Calculated properties

Pb₃CdS₂Se₂ (space group R3m, #160), -0.75% equibiaxial strain in (112̄0) by PET-OMAD-S (machine-learned potential) -> mean atomic volume 25.2 Å³/atom